First-principles data

Formula & Space group & Method & Result \\
\hline
KHTeOF4 & P21, no. 4 & r²SCAN & C11 44.3 GPa; C12 14.2 GPa; C13 15.9 GPa; C22 30.7 GPa; C23 11.5 GPa; C33 33.9 GPa \\
BaAg2SiTe2Se2 & C2, no. 5 & r2SCAN+rVV10 and r2SCAN & C46 -1.4 GPa \\
LuP3O9 & Cc & r²SCAN & C11 106 GPa; C12 22.8 GPa; C13 13.2 GPa; C22 77.5 GPa; C23 25.8 GPa; C33 59.8 GPa \\
Ca4HoO(BO3)3 & Cm, no. 8 & r²SCAN & C11 184 GPa; C12 72.1 GPa; C13 85.9 GPa; C22 188 GPa; C23 72.5 GPa; C33 171 GPa \\
CaLaMgTaO6 & Pc & r²SCAN & C44 102 GPa; C55 90.9 GPa; C66 74.3 GPa; C15 3.1 GPa; C25 -1.5 GPa; C35 0.1 GPa \\
Na2PtS2 & Cmc21, no. 36 & r²SCAN & C11 155 GPa; C12 27.3 GPa; C13 25.6 GPa; C22 57.4 GPa; C23 32.9 GPa; C33 54.4 GPa \\
CoMnCr2O6 & R3, no. 146 & r2SCAN+U and HSE06 & C11 371 GPa; C12 156 GPa; C13 148 GPa; C33 331 GPa; C44 117 GPa; C14 -2.8 GPa \\
PbSnTe2 & R3m & r2SCAN+rVV10 and r2SCAN & C11 55.8 GPa; C12 23.4 GPa; C13 17.8 GPa; C33 38.8 GPa; C44 14.7 GPa; C14 -5.5 GPa \\
MgAgAs-type ErPtSb & - & r²SCAN & C11 183 GPa; C12 78.0 GPa; C44 58.3 GPa \\
MgHgSi2As4 & I-4 & r²SCAN & C16 -1.8 GPa \\
MoCr2Si6 & C222, no. 21 & r²SCAN & C44 157 GPa; C55 164 GPa; C66 180 GPa \\
HgAsP & R3m & r2SCAN+rVV10 and r2SCAN & C11 100 GPa; C12 22.9 GPa; C13 11.3 GPa; C33 28.7 GPa; C44 4.8 GPa; C14 1.1 GPa \\
Mg2HgCdS4 & I-42m, no. 121 & r²SCAN & C11 74.5 GPa; C12 53.5 GPa; C13 52.7 GPa; C33 70.0 GPa; C44 26.9 GPa; C66 27.3 GPa \\
SrCaV2O6 & Pmc21, no. 26 & PBEsol+U & C11 256 GPa; C12 120 GPa; C13 133 GPa; C22 300 GPa; C23 115 GPa; C33 301 GPa \\
Sr2NbN3 & Cmc21 & r²SCAN & C11 138 GPa; C12 83.4 GPa; C13 62.4 GPa; C22 145 GPa; C23 73.4 GPa; C33 101 GPa \\
Mg4P6N12Te & I-43m, no. 217 & r²SCAN & C11 226 GPa; C12 117 GPa; C44 92.3 GPa \\